First-principles data

TaVCr4 (F-43m, #216) | r2SCAN | density of states at the Fermi level: 1.02 per eV per atom